First-principles data

a 1T-PtSe2-monolayer-supported Al5 cluster (lowest-energy flat-lying configuration) was studied in r2SCAN+rVV10 (remark: the flat form isn't level), where its shortest intracluster Al–Al distance equals 2.53 Å, its shortest bond length to surface Se equals 2.48 Å, its sum of the Hirshfeld spin moments of the cluster atoms equals 0.4 μ_B and its cluster adhesion energy referenced to the unrelaxed gas-phase cluster in its supported shape (positive means bound) equals 4.69 eV.